Q: What does MACE-MPA-0 (machine-learned potential) give for a substitutional Pt impurity at the Ir site (Pt_Ir) (4-fold site) in La2Ir3AgSb4 (P-4m2) (1 in 12)?
A: The energy of substitution is -0.99 eV.

Q: What does SCAN+rVV10 give for a substitutional Sn impurity at the Al site (Sn_Al) (site 9 of 9) in InAl9Sb10 (P1) (1 in 18) (remark: doubtful: the cell isn't fully relaxed)?
A: The energy of substitution is 1.23 eV.

Task: estimate the DFT-r2SCAN result for Be substituting for Pd (site 1 of 3) in PdSe (P42/m) (1 in 16).
Answer: energy of substitution 0.20 eV

Q: What does HSE06+D3(BJ) give for a substitutional vanadium impurity at the Hf site in HfZr2SnSe8 (P-3m1) (1 in 4) (remark: doubtful: it includes the strain energy of another functional's geometry)?
A: The energy of substitution is 2.76 eV.

Q: What does DFT-PBEsol give for a substitutional S impurity at the Se site (S_Se) (site 3 of 3) in enargite-type Cu3PSe4 (1 in 16)?
A: The energy of substitution is -0.30 eV.

Task: estimate the rVV10 result for a substitutional Se impurity at the Te site (Se_Te) in UAsTe (P4/nmm) (1 in 8) (remark: doubtful: it includes the strain energy of another functional's geometry).
Answer: energy of substitution -0.74 eV

Q: What does DFT (LDA) give for a substitutional Zr impurity at the Cu site (Zr_Cu) in chalcopyrite CuBS2 (1 in 10) (remark: doubtful: it includes the strain energy of another functional's geometry)?
A: The energy of substitution is 2.18 eV.

Q: What does MACE-MPA-0 (machine-learned potential) give for La substituting for Lu in Lu2Sn2O7 (Fd-3m) (1 in 8)?
A: The energy of substitution is 0.21 eV.

Q: What does DFT-PBEsol give for a substitutional Al impurity at the Ge site (Al_Ge) in Na2In2GeSe6 (Cc) (1 in 4)?
A: The energy of substitution is -0.45 eV.

Q: What does r²SCAN+D3(BJ) give for a substitutional Ta impurity at the vanadium site (Ta_V) in MgV2Ga4 (I4/mmm) (1 in 8) (remark: doubtful: the cells may be in different spin or electronic states, so their differences needn't come from the stated change)?
A: The energy of substitution is -0.99 eV.

Task: estimate the DFT-PBEsol result for a substitutional Pb impurity at the Sn site (Pb_Sn) in HfCuSn (I4/mmm) (1 in 10).
Answer: energy of substitution 0.99 eV

Q: What does DFT-r2SCAN give for a substitutional C impurity at the N site (C_N) in FeRhCo2N (P2/m) (1 in 6)?
A: The energy of substitution is 0.86 eV.

Task: estimate the PET-OMAD-S (machine-learned potential) result for a substitutional Lu impurity at the Pt site (Lu_Pt) (site 2 of 3) in tetragonal Pt3Al (P4/mbm) (1 in 24).
Answer: energy of substitution -1.21 eV

Task: estimate the LAK result for a substitutional Te impurity at the Cd site (Te_Cd) in chalcopyrite CdSnP2 (1 in 8) (remark: doubtful: it includes the strain energy of another functional's geometry).
Answer: energy of substitution 3.05 eV

Task: estimate the DFT-r2SCAN result for a substitutional Ti impurity at the Ir site (Ti_Ir) in CuIrS2 (P2_1/m) (1 in 8).
Answer: energy of substitution -2.22 eV

Q: What does HSE06+D3(BJ) give for a substitutional P impurity at the Te site (P_Te) (site 1 of 4) in In7GaTe4Se4 (Pm) (1 in 8) (remark: doubtful: it includes the strain energy of another functional's geometry)?
A: The energy of substitution is 1.42 eV.

Q: What does r²SCAN+SOC give for a substitutional Mo impurity at the Nb site (Mo_Nb) in NbPd3Zn2 (P4/mmm) (1 in 4) (remark: doubtful: it includes the strain energy of another functional's geometry)?
A: The energy of substitution is 0.78 eV.

Q: What does r²SCAN+SOC give for a substitutional Zn impurity at the Ga site (Zn_Ga) in GaAl4As2Sb3 (I-4m2) (1 in 5) (remark: doubtful: it includes the strain energy of another functional's geometry)?
A: The energy of substitution is 0.59 eV.

Q: What does DFT-HSE06 give for Al substituting for Sn (next to 4 S and 2 Se) in Pb2Sn2S3Se (Pm) (1 in 8) (remark: doubtful: it includes the strain energy of another functional's geometry)?
A: The energy of substitution is -0.50 eV.

Task: estimate the DFT (LDA) result for a substitutional Co impurity at the Cu site (Co_Cu) in LaCu2Al3 (P6/mmm) (1 in 18) (remark: doubtful: it includes the strain energy of another functional's geometry).
Answer: energy of substitution -0.12 eV

Q: What does DFT-PBEsol give for Ba substituting for Fr in Fr2AgAsBr6 (Fm-3m) (1 in 8) (remark: doubtful)?
A: The energy of substitution is -1.67 eV.

Task: estimate the DFT-PBEsol result for Bi substituting for Ni in NiB2SiO6 (R-3) (1 in 7).
Answer: energy of substitution 1.04 eV

Task: estimate the DFT-PBEsol result for a substitutional S impurity at the Se site (S_Se) (3-fold site) in Mo4GaSe8 (I-4m2) (1 in 16) (remark: doubtful: the cells may differ in a second way, such as a distortion that only some of them made, so their differences needn't come from the stated change).
Answer: energy of substitution -0.61 eV

Task: estimate the DFT-PBEsol result for Cd substituting for Mn in CrMnFeGa (F-43m) (1 in 8).
Answer: energy of substitution 2.36 eV